Calculated properties

compound	system	theory	principal ⁹Be hyperfine value (smallest in size) [MHz]	principal ⁹Be hyperfine value (middle in size) [MHz]	principal ⁹Be hyperfine value (largest in size) [MHz]
4H-silicon carbide	substitutional beryllium impurity at the silicon site (Be_Si), 4H polytype, charge 0, spin 1, on the hexagonal site of Si, about Cs symmetry, nucleus: Be with 3 C at 1.77 to 2.06 Å, part of the defect, 2.06 Å from the atom with the most spin	HSE	3.98	4.06	6.63
β-gallium oxide	substitutional aluminum impurity at the gallium site neighboring a substitutional beryllium impurity at the gallium site (Al_Ga–Be_Ga), charge 0, spin 1/2, on the Ga site with 4 O at a mean 1.84 Å and the Ga site with 6 O at a mean 2.00 Å, about C1 symmetry, nucleus: Be with 3 O at 1.60 to 1.65 Å, part of the defect, 2.01 Å from the atom with the most spin	HSE	0.00	2.93	2.96